DFT results

La2SrON2 in P3m1
functional: r2SCAN+rVV10
theoretical density: 6.23 g cm⁻³
signed distance to the hull of all other phases (positive above): 24 meV atom⁻¹
atomization energy per atom: 5.86 eV per atom

TlSnTeBr in Pmm2
functional: r2SCAN
theoretical density: 6.07 g cm⁻³
signed distance to the hull of all other phases (positive above): 95 meV atom⁻¹
atomization energy per atom: 2.75 eV per atom
DOS at E_F: 0.01 per eV per atom

PbSr4O5 in I4/m
functional: r2SCAN
theoretical density: 6.14 g cm⁻³
signed distance to the hull of all other phases (positive above): 21 meV atom⁻¹
atomization energy per atom: 5.03 eV per atom

Ca3Se2O6Cl2 in C2/m
functional: r2SCAN
theoretical density: 3.09 g cm⁻³
signed distance to the hull of all other phases (positive above): 48 meV atom⁻¹
atomization energy per atom: 4.56 eV per atom

RbSbB6O12 in R-3c
functional: r2SCAN+rVV10
theoretical density: 3.50 g cm⁻³
atomization energy per atom: 6.22 eV per atom

CsRbWO4 in P-3m1
functional: r2SCAN
theoretical density: 4.72 g cm⁻³
signed distance to the hull of all other phases (positive above): 35 meV atom⁻¹
atomization energy per atom: 5.30 eV per atom

SnHgRh2 in Fm-3m
functional: PBEsol
theoretical density: 13.30 g cm⁻³
DOS at E_F: 0.85 per eV per atom

Cu2SrO3 in Cmmm
functional: rev-vdW-DF2
theoretical density: 5.46 g cm⁻³
signed distance to the hull of all other phases (positive above): 22 meV atom⁻¹

chalcopyrite zinc germanium phosphide in I-42d
functional: r2SCAN+rVV10
theoretical density: 4.21 g cm⁻³
signed distance to the hull of all other phases (positive above): -46 meV atom⁻¹
atomization energy per atom: 3.49 eV per atom
experiment: density = 4.175 g/cm³ (chalcopyrite)

Al5SbAs4 in Imm2
functional: r2SCAN+rVV10
theoretical density: 3.87 g cm⁻³
signed distance to the hull of all other phases (positive above): 18 meV atom⁻¹
atomization energy per atom: 3.89 eV per atom

MoVNaO6 in Cm
functional: r2SCAN
theoretical density: 3.81 g cm⁻³
signed distance to the hull of all other phases (positive above): 3 meV atom⁻¹
atomization energy per atom: 5.47 eV per atom

Zr2CTe2 in R-3m
functional: r2SCAN+rVV10
theoretical density: 6.77 g cm⁻³
signed distance to the hull of all other phases (positive above): 128 meV atom⁻¹
atomization energy per atom: 5.86 eV per atom
DOS at E_F: 0.64 per eV per atom

Tl2I3O3 in Cm
functional: r2SCAN+rVV10
theoretical density: 6.52 g cm⁻³
signed distance to the hull of all other phases (positive above): 31 meV atom⁻¹
atomization energy per atom: 2.74 eV per atom

CuLi5Si2 in P-4m2
functional: r2SCAN
theoretical density: 2.39 g cm⁻³
signed distance to the hull of all other phases (positive above): 37 meV atom⁻¹
atomization energy per atom: 2.88 eV per atom
DOS at E_F: 0.28 per eV per atom

RhLi3H4 in Pmmm
functional: r2SCAN
theoretical density: 3.38 g cm⁻³
atomization energy per atom: 2.85 eV per atom
DOS at E_F: 0.107 per eV per atom

BaRuRhN in Pmmm
functional: r2SCAN
theoretical density: 7.27 g cm⁻³
atomization energy per atom: 4.73 eV per atom
DOS at E_F: 0.63 per eV per atom

B2 RhY
functional: r2SCAN
theoretical density: 7.98 g cm⁻³
signed distance to the hull of all other phases (positive above): -80 meV atom⁻¹
atomization energy per atom: 5.65 eV per atom
DOS at E_F: 0.43 per eV per atom

TlRb2AsF6 in Fm-3m
functional: r2SCAN+rVV10
theoretical density: 4.77 g cm⁻³
atomization energy per atom: 3.67 eV per atom

TcSb in P2_13
functional: r2SCAN
theoretical density: 10.09 g cm⁻³
atomization energy per atom: 4.28 eV per atom

AlRh2Sc in Fm-3m
functional: r2SCAN
theoretical density: 7.80 g cm⁻³
signed distance to the hull of all other phases (positive above): -24 meV atom⁻¹
atomization energy per atom: 5.79 eV per atom
DOS at E_F: 0.12 per eV per atom

Co2ReNb3 in Fmm2
functional: r2SCAN
theoretical density: 10.94 g cm⁻³
signed distance to the hull of all other phases (positive above): 111 meV atom⁻¹
atomization energy per atom: 6.14 eV per atom
DOS at E_F: 1.03 per eV per atom

SnHg2F3 in R-3m
functional: r2SCAN+rVV10
theoretical density: 9.13 g cm⁻³
signed distance to the hull of all other phases (positive above): 203 meV atom⁻¹
atomization energy per atom: 2.83 eV per atom
DOS at E_F: 0.10 per eV per atom

PdMgLiSi in F-43m
functional: r2SCAN
theoretical density: 4.84 g cm⁻³
signed distance to the hull of all other phases (positive above): 4 meV atom⁻¹
atomization energy per atom: 3.53 eV per atom
DOS at E_F: 0.27 per eV per atom

TiMgN2 in R-3m
functional: r2SCAN
theoretical density: 4.26 g cm⁻³
signed distance to the hull of all other phases (positive above): -119 meV atom⁻¹
atomization energy per atom: 5.56 eV per atom

TlRbCl2 in R-3m
functional: r2SCAN+rVV10
theoretical density: 4.45 g cm⁻³
atomization energy per atom: 3.18 eV per atom

Ba2LuSbO6 in Fm-3m
functional: r2SCAN
theoretical density: 7.57 g cm⁻³
signed distance to the hull of all other phases (positive above): -120 meV atom⁻¹
atomization energy per atom: 5.75 eV per atom

IrCaKH6 in F-43m
functional: vdW-DF3-opt2
theoretical density: 4.45 g cm⁻³
signed distance to the hull of all other phases (positive above): -11 meV atom⁻¹

KGeTe in Cmcm
functional: r2SCAN
theoretical density: 3.54 g cm⁻³
signed distance to the hull of all other phases (positive above): 260 meV atom⁻¹
atomization energy per atom: 2.82 eV per atom
DOS at E_F: 0.39 per eV per atom

SrOs2Ge2 in I4/mmm
functional: r2SCAN
theoretical density: 10.65 g cm⁻³
atomization energy per atom: 5.42 eV per atom
DOS at E_F: 0.522 per eV per atom

germanium nitride (Ge3N4) in I-43d
functional: PBEsol
theoretical density: 5.76 g cm⁻³
experiment: Ge3N4 (phase not stated): density = 5.24 g/cm³ (298 K)

Be2OsSi2 in R-3m
functional: r2SCAN
theoretical density: 7.72 g cm⁻³
atomization energy per atom: 5.03 eV per atom
DOS at E_F: 0.08 per eV per atom

Pt2MgLi3Ge2 in R3m
functional: PBEsol
theoretical density: 8.55 g cm⁻³
DOS at E_F: 0.32 per eV per atom